Computed values

r²SCAN gives UBeRbS4 (No. 11) an atomic volume of 23.6 Å³ per atom. r²SCAN predicts that Au5AgSc6 (No. 65) has an atomic volume of 19.5 Å³ per atom.